Simulation summary

According to CCSD(T)//ωB97X-D3(BJ), gaseous V(iPr)Cl3 (name: trichloro(isopropyl)vanadium) (remark: not checked against measurements; spin-contaminated) has a VDE of the anion of 3.58 eV.